Simulation summary

r2SCAN+D3(BJ) run on InAlSe3 (C2/m), at 6 GPa finished: atomic volume = 23 A^3/atom
HSE06 run on Sr4ZnCdP2As2 (Pm) finished: atomic volume = 29 A^3/atom